r2SCAN+rVV10 predicts that C13H13NOS in P21 has a 2p-projected electron count per C site in the occupied bands of 2.8, a C 2p-band center vs. VBM (occupied states) of -5.20 eV, a 1s-projected electron count per H site in the occupied bands of 0.7, a H 1s-band center vs. VBM (occupied states) of -6.07 eV, a 2p-projected electron count per O site in the occupied bands of 4.6 and an O 2p-band center vs. VBM (occupied states) of -4.14 eV. r2SCAN+rVV10 gives TlK3Br6 in P21/c a 3p-projected electron count per K site in the occupied bands of 6.0, a K 3p-band center vs. VBM (occupied states) of -11.65 eV, a 6s-projected electron count per Tl site in the occupied bands of 1.1, a Tl 6s-band center vs. VBM (occupied states) of -5.21 eV, a 6p-projected electron count per Tl site in the occupied bands of 1.4 and a 4p-projected electron count per Br site in the occupied bands of 5.5.